DFT results

Crystal; Symmetry; Case; Functional; Remark; Result
ordered PdGe0.5Si0.5; #4; (100) facet, 4.9 Å thick film; GGA-PBEsol; -; surface energy per unit area 0.79 J/m2
AuSnBi2; #59; -; r2SCAN meta-GGA; -; formation enthalpy 0.04 eV atom⁻¹
TiCu2Al; #194; (10-10) facet, 7.1 Å thick film; optPBE-vdW; -; electron work function 4.18 eV
Pb7SnSe3Te5; #1; In at the Pb position (In_Pb) (site 2 of 7), 1 of 14 replaced; r2SCAN meta-GGA; -; "unit-cell parameter a 4.509 Å; lattice constant b 7.803 Å; c-axis length 15.54 Å; mean dopant–neighbour distance over the 6 closest atoms 3.100 Å; change in average atomic volume -0.752 %"
TaPt4Zn3; P4/mmm; -; OFR2; -; density of states within about 0.4 eV of the Fermi energy 0.341 states/eV per atom
Te2As2S; #12; -; rVV10; -; mean atomic volume 26.8 Å3/atom
Sr2CoReO6; #14; (010) facet, 5.5 Å thick film; r2SCAN+rVV10; not the ground state; largest single-site spin moment (m_max) 2.361 Bohr magnetons
Y2NiPdAs2; #26; -; r2SCAN meta-GGA; doubtful; formation enthalpy -1.24 eV atom⁻¹
ordered GeSe0.75Te0.25; #11; ultrathin sheet, layer number N = 1; r2SCAN meta-GGA; -; ionisation energy 4.62 eV
Ag2SiSeTe2; #36; (010) facet, 11.1 Å thick film; r2SCAN meta-GGA; -; theoretical energy gap 1.09 eV
Cd4Hg3S5Se2; Cm; I substituting for Se (next to 3 Cd and 1 Hg), 1 in 6; GGA-PBEsol; -; theoretical occupied-unoccupied gap 0.000 eV
HfZrCN; #119; (100) facet, 6.9 Å thick film; GGA-PBEsol; -; electron work function 2.97 eV
Sr2InGaO5; Ima2; -; r2SCAN meta-GGA; doubtful: it includes the strain energy of another functional's geometry; formation enthalpy -2.53 eV atom⁻¹
CaAgSb; #62; (010) facet, 6.8 Å thick film; HSE06 hybrid DFT; -; ionisation energy 4.41 eV
orthorhombic CaTiO3; -; Pb at the Ti position (Pb_Ti), 1 of 8 replaced; MACE-MPA-0 (machine-learned potential); -; substitutional energy 7.55 eV
YZr2Ga; #63; (110) facet, 8.3 Å thick film; SCAN+rVV10; -; theoretical energy gap 0.00 eV
Hf2Zr2Nb3N7; C2/m; -; r2SCAN meta-GGA; -; formation enthalpy -1.59 eV atom⁻¹
PdAu5Cu8; #65; -; EAM (force field); doubtful: the cell and its end members may not have kept one structure; energy relative to the composition-weighted average of Au3Cu4 and Pd3Cu4 in their I4/mmm forms 5.775 meV/atom
Si4CGe3; #5; neutral interstitial Cu atom (Cu_i), periodic cell with 64 atoms; GGA-PBEsol; -; "theoretical max. energy gap near E_F 0.251 eV; theoretical occupied-unoccupied gap 0.000 eV"
Sc3CoIn2; #123; neutral Co-site vacancy (V_Co), periodic cell with 24 atoms; GGA-PBEsol; -; "density of states within about 0.4 eV of the Fermi energy 0.686 states/eV per atom; degree of spin polarisation around E_F 7.34 %; largest single-site spin moment (m_max) 0.826 Bohr magnetons"
VRuO3; P-1; (010) surface, 4.2 Å film; PBEsol+DMFT; -; "max. long-lived d moment (PM state) 0.038 Bohr magnetons; largest instantaneous d-electron local moment 1.519 Bohr magnetons"
La3CuSiS7; #173; Se at the S position (Se_S) (site 3 of 3), 1 of 28 replaced; HSE06 hybrid DFT; -; "theoretical max. energy gap near E_F 2.648 eV; theoretical occupied-unoccupied gap 2.648 eV"
SrAu3Sn3; #59; (001) facet, 9.5 Å thick film; GGA-PBEsol; -; surface energy per unit area 0.59 J/m2
HT-TiPtGe; -; (001) facet, 15.0 Å thick film; r2SCAN meta-GGA; -; electron work function 4.45 eV